Calculated properties

We ran PBEsol on Fe4Al3Ge in P4/mmm and found that its transverse speed of sound in a polycrystal is 4.098 km/s and its elastic Debye temperature is 601.2 K.
We ran r²SCAN on Ca3HgO in Pm-3m (lattice fixed to that of Ca3ZnO) (remark: doubtful) and found that its transverse speed of sound in a polycrystal is 2.665 km/s and its elastic Debye temperature is 313.3 K.
When Co2Pt7 in P-31m is calculated with PBEsol, the transverse speed of sound in a polycrystal is 2.311 km/s and the elastic Debye temperature is 318.4 K.
We ran HSE06 on Mn5Pb2Al in I4/mmm (remark: doubtful: it relaxed to a cell whose proportions differ from the given one's by over 8%) and found that its transverse speed of sound in a polycrystal is 1.439 km/s and its elastic Debye temperature is 176.8 K.